r²SCAN predicts that the scandium gold tin nitride Sc4AuSnN (Cmcm, No. 63) has a D(EF) of 0.55 per eV per atom.

r²SCAN predicts that germanium triphosphide (GeP3) (Pmm2, No. 25) has a shortest P–P bond length of 2.29 angstrom and a minimum Ge–P interatomic distance of 2.39 angstrom.

r²SCAN gives the yttrium iron cobalt silicide Y2FeCo3Si4 (P-4m2, No. 115) a reflectivity at 450 nm of 39 %, a reflectivity at 550 nm of 39 %, a reflectivity at 633 nm of 47 % and a reflectivity at 650 nm of 49 %.

r2SCAN+rVV10 shifted to the HSE06 gap predicts that yttrium oxide nitrate (YO(NO3)) (Pcca, No. 54) has a n (E ∥ a, λ = 589 nm) of 1.82, a refractive index at 589 nm for light polarized along b of 1.97 and a n (E ∥ c, λ = 589 nm) of 1.82.

r²SCAN predicts that Sm5As2O10Cl (C2/m, No. 12) (remark: 4f levels left out) has an energy above the ground-state hull of 0.0 meV atom⁻¹ and a crystal density of 6.60 g/cm³.

r2SCAN+rVV10 gives HgZrI4 (C2/c) a number of electrons in occupied 5d states per Hg atom of 10, a band center ε_5d − E_VBM of occupied Hg states of -4.49 eV, a number of electrons in occupied 4d states per Zr atom of 2.7, a number of electrons in occupied 5p states per I atom of 5.2 and a band center ε_5p − E_VBM of occupied I states of -2.22 eV.

r2SCAN shifted to the HSE06 gap gives the potassium gold zirconium sulfide KAuZrS3 (P2_1/m, No. 11) a long-wavelength refractive index of 3.57, a high-frequency dielectric constant ε∞ of 12.8, an index of refraction n for 589 nm light of 2.77, a birefringence in the long-wavelength limit of 2.184, a birefringence Δn at 589 nm of 0.240 and a direct optical absorption onset E_onset at 1 μm⁻¹ of 0.54 eV.

r²SCAN gives SrTiF6·2H2O (P2_1/c, No. 14) a cell volume per atom of 11 Å3/atom.

r²SCAN gives CrFe6Ge (P4/mmm) a net magnetic moment μ of 1.5 μ_B/atom.

r²SCAN predicts that intermetallic Sr3Zn2In3 (Cmcm, No. 63) has a reflectivity at 450 nm of 50 %, a reflectivity at 550 nm of 58 %, a reflectivity at 633 nm of 57 % and a reflectivity at 650 nm of 58 %.

r2SCAN+U+rVV10 predicts that the copper vanadium fluoride CuV2F12 (P-1, No. 2) has a V quadrupolar coupling constant CQ (absolute value) of 4.27 MHz and a maximum vanadium nuclear quadrupole resonance (NQR) frequency of 0.905 MHz.

r2SCAN with spin–orbit coupling gives the yttrium silver telluride YAgTe2 (P2_1/c, No. 14) a VB spin splitting of 0.00 meV, a valence-band spin-splitting constant of 0.00 eV Å, a conduction-electron spin splitting of 0.00 meV and a conduction-band spin-splitting coefficient α of 0.00 eV Å.